## AgTeF6 in P-31c, Cl substituting for F, 1 in 24
PBEsol+D3(BJ) results
density of electronic states g(E) within roughly 0.4 eV on either side of the Fermi level: 0.201 states/eV per atom

## Ge4SiSn3 in Amm2
vdW-DF3-opt1 results
density of electronic states g(E) within roughly 0.4 eV on either side of the Fermi level: 0.117 states/eV per atom

## TaRu3Al2 in P4/mmm, (110) surface, 8.7 Å film
mBEEF results
remark: doubtful: it includes the strain energy of another functional's geometry
γ_surf: 2.63 J m-2

## In3MgPrPt in Pmma
DFT (r2SCAN) results
magnetic moment per atom: 0.41 μ_B/atom

## Al5AsP2Sb2 in Imm2
PET-OMAD-S (machine-learned potential) results
bulk modulus: 65 GPa

## NbPdZr2(110) surface in P4/mmm, 9.5 Å film
DFT (r2SCAN) results
γ_surf: 1.88 J m-2

## Al2CNNb4 in P-3m1, niobium-site antimony (next to 3 C), 6.25% Sb
DFT (r2SCAN) results
lattice parameter a: 3.046 Å
lattice parameter c: 14.41 Å
average bond length at the dopant site (3 nearest neighbors): 2.678 Å
lattice volume change on a per-atom basis: 1.769 %

## CrPd12Sn3 in P4/mmm, neutral tin vacancy (site 2 of 2), 32-atom cell
DFT (r2SCAN) results
average outward displacement of the defect's nearest neighbors: -0.028 Å
greatest distance moved by any host atom: 0.093 Å